| compound | symmetry | theory | remark | K/G | longitudinal sound velocity [km s⁻¹] | transverse sound velocity [km s⁻¹] | average elastic wave velocity vm [km s⁻¹] | characteristic Debye temperature Θ [K] | minimum phonon thermal conductivity [W/mK] |
|---|---|---|---|---|---|---|---|---|---|
| Sc4Pd2Al | R-3m, no. 166 | r²SCAN | metallic, and in good metals electrons carry most of the heat | 3.71 | 4.88 | 2.17 | 2.45 | 269 | 0.70 |
| LaCo3Cr4O12 | Im-3, no. 204 | r²SCAN+U | - | 2.07 | 7.80 | 4.23 | 4.72 | 653 | 2.0 |
| BaSiO3 | R-3m | r²SCAN | - | 1.57 | 6.80 | 3.99 | 4.43 | 578 | 1.6 |
| TiNbF6 | I4/mmm, no. 139 | r²SCAN+U | - | 2.87 | 6.58 | 3.21 | 3.61 | 421 | 1.1 |